[r2SCAN+rVV10] Zn2TiSnO6 [R3, no. 146]: formation energy = -2.22 eV per atom
[DFT-HSE06] Al2BiSbTe4 [P2/m, no. 10]: density of states within about 0.2 eV of the Fermi energy = 0.356 states/eV per atom
[DFT-PBEsol] YIn2AlN4 [Pm, no. 6] (remark: doubtful): static dielectric constant ε0 = 12.6
[DFT-PBEsol] CsRbSn2F6 [Amm2, no. 38]: orientationally averaged effective hole mass (harmonic average) = 0.745 m_0, Voigt–Reuss–Hill shear modulus = 6.13 GPa, VRH Young's modulus = 16.25 GPa, Poisson's ratio νH in the Hill approximation = 0.325, longitudinal sound speed in the polycrystalline material = 2.373 km/s
[PET-MAD-S 1.6 (machine-learned potential)] CdIn2SnAs4 [I-42m, no. 121]: average volume per atom = 28.4 Å3/atom
[DFT-PBEsol] Mg6S5Se [C2/m]: orientationally averaged effective hole mass (harmonic average) = 0.464 m_0, Voigt–Reuss–Hill shear modulus = 52.61 GPa, VRH Young's modulus = 128.1 GPa, Poisson's ratio νH in the Hill approximation = 0.217, longitudinal sound speed in the polycrystalline material = 6.986 km/s
[MACE-MPA-0 (machine-learned potential)] NbAgNi4 [F-43m, no. 216]: Poisson's ratio νH in the Hill approximation = 0.308, longitudinal sound speed in the polycrystalline material = 5.955 km/s, polycrystalline transverse sound velocity = 3.139 km/s, Debye temperature (elastic) = 445.0 K
[DFT-PBEsol] BaPtZn [P-6m2, no. 187]: formation energy = -0.60 eV per atom
[DFT-HSE06] ZnCd2Se3 [P3m1, no. 156], uniaxial [0001] strain of -3%, laterally clamped (remark: without LO-TO splitting): highest optical phonon frequency at Γ = 240 cm⁻¹
[DFT-r2SCAN] VRh3 [Pm-3m, no. 221], +0.75% [111] uniaxial strain: density of states within about 0.2 eV of the Fermi energy = 0.557 states/eV per atom, average band velocity magnitude at EF = 5.089 10⁵ m/s, strain energy per atom = 1.182 meV/atom, uniaxial stress σ (positive in tension) = 3.716 GPa
[DFT-PBEsol] B4PAsSb2 [R3m], +1% uniaxial strain along [11-20], other dimensions held (remark: without LO-TO splitting): highest optical phonon frequency at Γ = 754 cm⁻¹
[DFT-r2SCAN] GaAl3N2As2 [Cm, no. 8]: formation energy = -0.62 eV per atom
[rSCAN] Li2Mg2AsP [P-4m2, no. 115], (1+1) SL: average volume per atom = 18.7 Å3/atom
[rVV10] InGeCrF6 [P3, no. 143], +1.5% [11-20] uniaxial strain: lowest ω_opt(Γ) (< 0 if imaginary) = 50.51 cm⁻¹
[DD-RSH-CAM] MgScNO [Pmma, no. 51]: calculated electronic band gap = 3.98 eV
[DFT-r2SCAN] InGaV2As4 [Amm2, no. 38]: density of states within about 0.4 eV of the Fermi energy = 0.209 states/eV per atom, DOS spin polarization near EF = 98.64 %, max. Γ phonon freq. (computed cell) = 298.4 cm⁻¹, maximum local spin moment = 1.944 Bohr magnetons
[ωB97X] Ba6Bi3IBr2 [C2/m], on the lattice of Sr6Bi3IBr2: calculated Eg (direct) = 4.909 eV
[MACE-MPA-0 (machine-learned potential)] Sn8GeSi [I-4]: polycrystalline transverse sound velocity = 1.561 km/s, Debye temperature (elastic) = 163.8 K
[DFT-r2SCAN] Sr4TeSe3 [P4/mmm, no. 123]: orientationally averaged effective hole mass (harmonic average) = 0.431 m_0
[DFT-r2SCAN] Rb3K3OSe2 [Fmm2]: lowest ω_opt(Γ) (< 0 if imaginary) = -28.65 cm⁻¹, mean electronic dielectric constant ε∞ = 3.703, n∞ (orientational average) = 1.924
[DD-PBE0] NaLaHfO4 [P4/nmm]: calculated Eg (direct) = 5.907 eV
[rVV10] Ge3Ga3Sb3SeS2 [P31m, no. 157], uniaxial [11-20] strain of +2%, laterally clamped: lowest ω_opt(Γ) (< 0 if imaginary) = 50.24 cm⁻¹
[HSE06+D3] BiSeBr [P63mc, no. 186], (0001) biaxial strain, ε = +0.75%: perpendicular strain ε⊥ along the (0001) normal = -0.631 %
[r2SCAN+SOC] TaMo3 [Cmcm, no. 63]: formation energy = -0.13 eV per atom